r2SCAN+rVV10//rev-vdW-DF2 run on the reaction NH3* + Cl* → NH2* + HCl* on Al-terminated RuAl(100) (remark: not checked against measurements) finished: reaction energy (each species adsorbed separately) = 1.58 eV
RPBE//rev-vdW-DF2 run on the reaction Si3H8* + F* → SiH3SiH2SiH2* + HF* on Si-terminated NbSi2(10-12) (remark: not checked against measurements) finished: reaction energy (each species adsorbed separately) = 0.42 eV
optB88-vdW//rev-vdW-DF2 run on the reaction CHNH* → CH* + NH* on Si-terminated hexagonal MoSi2(10-11) (remark: not checked against measurements) finished: reaction energy (each species adsorbed separately) = -0.34 eV
rev-vdW-DF2 run on the reaction AlBr2Cl* → AlBr2* + Cl* on Al-terminated Al3Ta(110) (remark: this method puts whole depositions too far uphill) finished: reaction energy (each species adsorbed separately) = 0.42 eV
RPBE//rev-vdW-DF2 run on reaction Ta((CH3)3CN)(N(CH3)2)3(NH)* + H* → Ta((CH3)3CN)(N(CH3)2)2(NH)* + HN(CH3)2* on N-terminated ε-TaN(10-11) (remark: this method puts whole depositions too far uphill) finished: reaction energy (each species adsorbed separately) = -1.05 eV
optB88-vdW//rev-vdW-DF2 run on CH3N(ads) → CH3(ads) + N(ads) on Si-terminated IrSi(011) (axes b < a < c) (remark: not checked against measurements) finished: reaction energy (each species adsorbed separately) = 0.03 eV
rev-vdW-DF2 run on reaction Mo(CH3)Cp2Cl* → MoCp2Cl* + CH3* on Mo(110) (remark: this method puts whole depositions too far uphill) finished: reaction energy (each species adsorbed separately) = -0.38 eV
optB88-vdW//rev-vdW-DF2 run on AlFI2* ⟶ AlI2* + F* at the Al-terminated (110) facet of γ-phase TiAl (remark: this method puts whole depositions too far uphill) finished: reaction energy (each species adsorbed separately) = 0.33 eV
r2SCAN+rVV10 run on hydrogenated amorphous silicon nitride (SiN:H) with 20% H (modelled as Si44N62H26), reaction Si-N + H2S → Si-SH + H-N of one molecule with one Si-N bond, at one 1.75 Å bond picked as typical, with the attacked Si bonded to 4 N, and the leaving N to 3 Si at angles of 112° and 124° to the bond (remark: this method missed its lab check on reaction energies; the glass is a bond-switching model; other bonds change too; the attacked bond doesn't fully break) finished: reaction energy (from the free gas and the empty glass, negative if favourable) = 5.38 eV
r2SCAN+rVV10//rev-vdW-DF2 run on surface reaction BH3_ads → BH2_ads + H_ads on single-crystal Rh(211) (remark: not checked against measurements; the slab's lower magnetic state isn't used) finished: reaction energy (each species adsorbed separately) = -0.47 eV
HSE06-D3(BJ)//r2SCAN+rVV10 run on amorphous HfO2 with 6.7 OH per nm², reaction O-H* + Hf(MeCp)2Me(OMe) → O-Hf(MeCp)2Me* + MeOH (Hf(MeCp)2Me(OMe) = methoxo(methyl)bis(methylcyclopentadienyl)hafnium) at a full inhibitor layer of acetic acid (bound by AcOH + OH* → C2H3O2* + H2O; 6.7 per nm²), less one molecule per cell,, 1.19 nm² cell (remark: not checked against measurements; a surface atom is drawn up, over an unknown barrier; one patch of a glass that a learned potential made; other bonds change too) finished: reaction energy (from the separated reactants to the separated products) = 0.19 eV
optB88-vdW//r2SCAN+rVV10 run on amorphous SiO2 with 4.1 OH/nm², reaction [C4H7O2]* + Hf(NMe2)4 → NMe2* + [C4H7O2]Hf(NMe2)3 (Hf(NMe2)4 = tetrakis(dimethylamido)hafnium) at a full inhibitor layer of butanoic acid (bound by nPrCOOH + OH* → C4H7O2* + H2O; 3.4 per nm²), less one molecule per cell,, lateral cell area: 1.45 nm² (remark: not checked against measurements; one patch of a glass that a learned potential made; the slab has a lower form) finished: reaction energy (from the separated reactants to the separated products) = -0.28 eV